r2SCAN run on Ga3O4 in C2/m finished: ΔEf = -2.0 eV atom⁻¹